orthorhombic Sr2ZrO4(010) slab (space group Pbam), film thickness 10.2 Å by HSE06 → EA 1.06 eV
rhombohedral MgGa2Te4 (space group R-3m), two-dimensional crystal, 2-layer by r²SCAN+rVV10 → EA 4.31 eV